Calculated properties

Formula & Space group & Case & Functional & Result \\
\hline
monoclinic ordered PtPdGe0.5Si1.5 & No. 6 & (001) biaxial strain, ε∥ = -2.4%, ε⊥ = 0 & DFT-PBEsol & mean distance to the nearest neighbour 2.409 Å; shortest distance from Ge to its first shell of neighbours 2.453 Å; longest distance from Ge to its first shell of neighbours 2.782 Å \\
tetragonal RbCs2F3 & No. 139 & (110) biaxial strain, ε∥ = +2.4%, ε⊥ = 0 & DFT-PBE & mean distance to the nearest neighbour 2.963 Å; shortest distance from Rb to its first shell of neighbours 2.920 Å; longest distance from Rb to its first shell of neighbours 3.078 Å \\
orthorhombic ordered Ta0.5Nb0.5MoS4 & No. 44 & (010) biaxial strain, ε∥ = +2%, ε⊥ = 0 & PBE+D3(BJ) & mean distance to the nearest neighbour 2.445 Å; shortest distance from Ta to its first shell of neighbours 2.452 Å; longest distance from Ta to its first shell of neighbours 2.466 Å \\
AlPt & P213 & on the lattice of MgPt & DFT-r2SCAN & mean distance to the nearest neighbour 2.683 Å; mean distance from the Al site to its 7 nearest neighbours 2.696 Å \\